DFT results

## SiCl2N(CH3)2* → N(CH3)2* + SiCl2* on TiSi2(021) (C49, Si-term., a < c < b)
r2SCAN+rVV10//rev-vdW-DF2 results
remark: the same calculation in rev-vdW-DF2 missed its lab check; the barrier may be too low, as DFT didn't follow the whole path
ETS − EIS, with the adsorbed reactant as initial state: 0.43 eV

## the reaction Mo(CO)4* → Mo(CO)3* + CO* on Mo(321)
optB88-vdW//rev-vdW-DF2 results
remark: the same calculation in rev-vdW-DF2 missed its lab check
ETS − EIS, with the adsorbed reactant as initial state: 0.56 eV

## reaction Ru(cymene)(tmm)* → Ru(CH2C(CH)CH2)(cymene)* + H* on Ru(0001) precovered with 10.1 H per nm², 1.59 nm² cell, cymene: p-cymene, tmm: trimethylenemethane
RPBE//rev-vdW-DF2 results
remark: the search may have missed a lower arrangement of the layer; the reactant is unbound in this method, so this means little; the top lies below the separated reactants or products
ETS − EIS, with the adsorbed reactant as initial state: -0.45 eV

## reaction cyclo[C(CH3)CH2CH2CHCH]* → MeCpH* + H* on Rh(211), MeCpH: 1-methylcyclopentadiene
optB88-vdW//rev-vdW-DF2 results
remark: the same calculation in rev-vdW-DF2 missed its lab check
ETS − EIS, with the adsorbed reactant as initial state: 0.28 eV